DFT results

monoclinic ZrO2(010) between TiN(001) electrodes with 5.5 more O per nm², Ti atom (bonded to 2 O at 1.95 to 2.23 Å and 4 N at 1.97 to 2.19 Å; 3.1 Å from the defect's centre; in the electrode's outer plane) at Al on N's site (2.0 Å into the monoclinic ZrO2(010) from the electrode's outer plane) in a stack | r2SCAN ΔSCF (remark: atoms' shifts narrowly missed their lab check; one small model of the interface; includes a wider rearrangement of the stack; atoms move off their sites) | Ti 2p binding energy shift with respect to the same atom without the defect -0.49 eV
monoclinic HfO2(010) between TiN(001) electrodes with 3.7 more O per nm², Ti atom (bonded to 1 H at 1.92 Å and 5 N at 1.99 to 2.16 Å; bonded to the added H; 2.1 Å into the electrode from the electrode's outer plane) at interstitial H (2.7 Å into the electrode from the electrode's outer plane) in a stack | LAK ΔSCF on r2SCAN geometries (remark: atoms' shifts narrowly missed their lab check; one small model of the interface) | Ti 2p binding energy shift with respect to the same atom without the defect -0.22 eV